Computed values

the gas-phase reaction CuMe → Cu + Me was studied in PBE0-D3(BJ), where its Cu-C bond length to the leaving ligand in the reactant equals 1.876 Å, its total Wiberg-Mayer bond index to the leaving ligand equals 0.94, its inverse compliance constant of the breaking bond equals 216 N/m, its net Bader charge on the leaving group in the reactant equals -0.24 e and its unrelaxed electronic dissociation energy equals 263 kJ/mol.